Simulation summary

A (010)-oriented surface of Hf2Se3 [P21/m] (3.7 Å thick) was studied in r2SCAN, where its mean distance to the nearest neighbour equals 2.557 Å, its distance between the film's outermost nuclei equals 3.105 Å and its shortest distance between two atoms equals 2.524 Å.
A (100)-oriented surface of D022 WNi3 (7.1 Å thick) was studied in r2SCAN, where its mean distance to the nearest neighbour equals 2.444 Å, its distance between the film's outermost nuclei equals 5.351 Å and its shortest distance between two atoms equals 2.403 Å.